Computed values

Compound	Symmetry	System	Functional	Mean in-plane tensile surface stress [N/m]
Ni3Cu	P4/mmm	(102) surface, ending in Ni3Cu over Ni3Cu	r²SCAN	2.1
(111) Sr2Ir5B4 surface	#69	top layer a half layer of Ir, then Sr	r²SCAN	1.8
Mn5GeB2	I4/mcm	(101) surface, ending in half a plane of Mn over Mn and B	r²SCAN	1.0
(0001) ScRh3Si7 surface	#167	top layer a half layer of Sc, then 3 Si	r²SCAN	2.1
(011) C10H8CoN6O4S2 surface	#2	top layer a half layer of S, then a half layer of CN, a half layer of Co, a half layer of CN, a half layer of S and HO	r2SCAN+rVV10	0.0
(0001) Y3MgZn4 surface	#166	top layer a half layer of Mg, then Zn	r²SCAN	0.5
(111) B2 YIr surface	#221	top layer a half layer of Ir, then Y	r²SCAN	1.4
(100) NdNiAl4 surface	#63	top layer NdNiAl4, then NdNiAl4	r²SCAN	2.0